{"compound": "MoRu3", "space_group": "No. 187", "system": "dilute-limit Ge incorporation", "method": "r2SCAN", "Ge solution energy E_sol [eV]": -0.58, "E_sol(Ge) at the solubility limit [eV]": 0.04, "Ge solute misfit volume ΔV [Å^3]": -1.2}
{"compound": "Hf5BN4", "space_group": "No. 87", "system": "dilute-limit Ge incorporation", "method": "r2SCAN", "Ge solution energy E_sol [eV]": 2.26, "E_sol(Ge) at the solubility limit [eV]": 3.72, "Ge solute misfit volume ΔV [Å^3]": 15.4}
{"compound": "Fe2Co5", "space_group": "No. 12", "system": "dilute-limit Ge incorporation", "method": "r2SCAN", "Ge solution energy E_sol [eV]": -0.10, "E_sol(Ge) at the solubility limit [eV]": 0.28, "Ge solute misfit volume ΔV [Å^3]": 1.4}
{"compound": "FeCo", "space_group": "No. 227", "system": "dilute-limit Ge incorporation", "method": "r2SCAN", "Ge solution energy E_sol [eV]": -0.14, "E_sol(Ge) at the solubility limit [eV]": 0.27, "Ge solute misfit volume ΔV [Å^3]": 1.7}
{"compound": "Zr6CN", "space_group": "No. 163", "system": "dilute-limit Ge incorporation", "method": "r2SCAN", "Ge solution energy E_sol [eV]": -0.57, "E_sol(Ge) at the solubility limit [eV]": 1.85, "Ge solute misfit volume ΔV [Å^3]": 15.5}